Calculated properties

With mTASK, we obtain for ZnSbI (space group #11) a lowest photon energy hν with α ≥ 10 μm⁻¹ of 2.742 eV, a power reflection coefficient at 589 nm of 21.09 %, a RI at 589 nm of 2.698, an absorption index k at 589 nm of 0.026, a RI at 193 nm of 1.824 and an absorption index k at 193 nm of 1.467. Calculations on Ti4Mn3Pd (space group P4/mmm) with r2SCAN yield a near-Fermi-level density of states (DOS, window half-width ≈ 0.4 eV) of 0.617 states/eV per atom, a spin polarization around the Fermi energy of -51.72 % and a largest on-site spin moment of 1.395 Bohr magnetons. With HSE12+SOC, we obtain for Ge substituting for P (next to 3 Al and 1 In) in InAl5N3P3 (space group P3m1) (1 in 12) a near-Fermi-level density of states (DOS, window half-width ≈ 0.4 eV) of 0.059 states/eV per atom. With rMS-RPBEl, we obtain for Mo incorporated on the Ga sublattice in D03 GaFe$_3$ (space group #225) (sublattice concentration 1/8) (remark: doubtful) a near-Fermi-level density of states (DOS, window half-width ≈ 0.4 eV) of 0.819 states/eV per atom, a spin polarization around the Fermi energy of -44.82 %, a M$_{tot}$ per cell of 56.45 Bohr magnetons and a largest on-site spin moment of 2.595 Bohr magnetons. Calculations on the (11-20) surface of La2PTe (space group R3m) (17.0 Å film) with HSE06 yield a near-Fermi-level density of states (DOS, window half-width ≈ 0.2 eV) of 0.456 states/eV per atom. With r2SCAN, we obtain for a slab model of the (10$\bar{1}$0) surface of Al$_6$Cu$_3$Sr$_2$ (≈13-Å-thick layer with the outermost Cu substituted by Ag, indices in the ordered crystal's lattice basis) an E$_{vac}$ − E$_F$ of 3.19 eV. With SCAN, we obtain for Ga$_3$AlRh$_4$Li$_8$ (space group #215) a near-Fermi-level density of states (DOS, window half-width ≈ 0.4 eV) of 0.301 states/eV per atom. Calculations on a neutral Cu monovacancy (site 2 of 3) in Cu$_5$Na$_8$O$_{10}$ (space group #8) (46-atom simulation cell) with PBEsol yield a near-Fermi-level density of states (DOS, window half-width ≈ 0.4 eV) of 0.277 states/eV per atom, a spin polarization around the Fermi energy of 22.12 %, a M$_{tot}$ per cell of 2.527 Bohr magnetons and a largest on-site spin moment of 0.261 Bohr magnetons. With r2SCAN, we obtain for a slab model of the (11$\bar{2}$0) surface of TlVF$_2$ (≈10-Å-thick layer with the outermost Tl substituted by Al, indices in the ordered crystal's lattice basis) a largest on-site spin moment of 2.426 Bohr magnetons. With r2SCAN, we obtain for a neutral native Ge interstitial in Ni$_2$La$_2$GeAs (space group #187) (24-atom simulation cell) a maximum host-atom displacement of 2.157 Å. Calculations on the (001) face of Mo$_2$Ta$_5$ (space group #139) (11.4 Å slab) with HSEsol yield an E$_{vac}$ − E$_F$ of 4.26 eV. Calculations on a neutral Co antisite on the vanadium site in V$_4$Co$_3$CaO$_{12}$ (space group #204) (40-atom simulation cell) with HSE06 (remark: doubtful: the run may have ended in a false, metastable or unconverged electronic or spin state) yield a near-Fermi-level density of states (DOS, window half-width ≈ 0.4 eV) of 0.011 states/eV per atom. With EAM (force field), we obtain for NiPdFe (space group #107) a C44 of 87.87 GPa, a ν$_{VRH}$ of 0.375, a longitudinal sound velocity v$_l$ (polycrystalline) of 4.569 km/s, a speed of sound (shear waves, polycrystal) of 2.041 km/s and a Debye temperature from elastic constants of 294.8 K. Calculations on a neutral Pt vacancy (site 4 of 4) in Ca2HfPt7P3 (space group I-4m2) (26-atom cell, from the pure elements) with r2SCAN+SOC (remark: doubtful: it includes the strain energy of another functional's geometry) yield a defect formation energy of 1.61 eV. Calculations on P incorporated on the Ti sublattice in anatase TiO$_2$ (sublattice concentration 1/10) with r2SCAN yield a lattice parameter a of 3.748 Å, a lattice parameter c of 9.432 Å, an average distance from the impurity site to the 6 nearest atoms of 1.722 Å and a relative change in volume per atom of -3.121 %. With PBEsol, we obtain for a neutral S monovacancy in Pb$_3$La$_5$S (space group #193) (36-atom simulation cell) a near-Fermi-level density of states (DOS, window half-width ≈ 0.4 eV) of 0.859 states/eV per atom. With HSE06, we obtain for Zn$_2$CuY$_3$ (space group #123) (remark: doubtful: it includes the strain energy of another functional's geometry) a heat of formation of -0.34 eV atom⁻¹. Calculations on AgLaSrSe$_3$ (space group #63) with PBEsol yield a calculated largest E$_g$ near the Fermi energy of 1.542 eV and a calculated energy gap between occupied and unoccupied states of 1.542 eV. Calculations on a neutral Si monovacancy (next to 3 Ge, 2 Mo, 2 Si and 3 W) in MoW$_2$Ge$_3$Si$_3$ (space group #8) (27-atom supercell, referenced to the pure elements) with LDA (remark: doubtful: it includes the strain energy of another functional's geometry) yield a defect formation energy of 2.59 eV. Calculations on K incorporated on the Sr sublattice (16-fold site) in Ga$_9$Sr$_5$ (space group #166) (sublattice concentration 1/10) with vdW-DF-C09 (remark: doubtful: it includes the strain energy of another functional's geometry) yield a substitutional energy of 1.22 eV. With HSE06, we obtain for RuNb$_3$ (space group #123) a near-Fermi-level density of states (DOS, window half-width ≈ 0.4 eV) of 0.460 states/eV per atom. With r2SCAN, we obtain for Fe incorporated on the Cu sublattice (next to 1 Ag, 1 Co and 10 Cu) in Cu$_5$AgCo (space group #1) (sublattice concentration 1/20) a lattice parameter a of 3.660 Å, a b-axis length of 4.521 Å, a lattice parameter c of 5.803 Å, an average distance from the impurity site to the 12 nearest atoms of 2.581 Å and a relative change in volume per atom of 0.373 %. Calculations on NbTi (space group #123) with PBEsol yield a calculated E$_g$ of 0.00 eV. Calculations on Sr2PtNi3Sb4 (space group P-4m2) with WC yield a near-Fermi-level density of states (DOS, window half-width ≈ 0.4 eV) of 0.585 states/eV per atom.